formula  system  method  remark  estimated asymptotic outward kinetic energy of HfCl2(OH)2 for an initial recoil energy of 14.71 eV [eV]  estimated asymptotic outward kinetic energy of HfCl2(OH)2 for an initial recoil energy of 24.52 eV [eV]
rearranged form of bare monoclinic HfO2(001), then modified (added HCl: 5.7 per nm²)  recoil ejection of HfCl2 from the surface, kick along the outward normal to the group HfCl2 as a whole with ligands that it shared with its neighbours, which has 5 Hf-O and 1 Cl-Hf bonds to the surface and whose Hf lies 2.20 Å below the highest atom, 1.06 nm² cell at 0 K  r²SCAN molecular dynamics  not checked against measurements  4.48  13.64